Computed values

Q: What does harmonic transition-state theory on optB88-vdW//rev-vdW-DF2 give for the reaction MoOCl4* → MoCl4* + O* on Mo(110) precovered with 10.7 CO per nm² (1.12 nm² cell) (remark: the same calculation in rev-vdW-DF2 missed its lab check on clean surfaces' barriers; a pose with a barely broken bond is lower; an adsorbed state may be short-lived; it may split as it lands; the layer rearranges into a higher form than its reference, and a lower one may exist; only an estimate, as no saddle converged)?
A: The log10(k_f/s⁻¹) at 200 °C is 7.6, the log10(k_f/s⁻¹) at 300 °C is 8.1 and the log10(k_f/s⁻¹) at 400 °C is 8.5.

Q: What does harmonic transition-state theory on optB88-vdW//rev-vdW-DF2 give for AlH2Cl* dissociation to AlHCl* + H* on the RuAl(110) surface exposing both Al and Ru (remark: the same calculation in rev-vdW-DF2 missed its lab check on barriers)?
A: The log10(k_f/s⁻¹) at 200 °C is 12.4, the log10(k_f/s⁻¹) at 300 °C is 12.6, the log10(k_f/s⁻¹) at 400 °C is 12.7 and the log10 γ at 300 °C, γ = reaction probability per gas-surface collision is 0.0.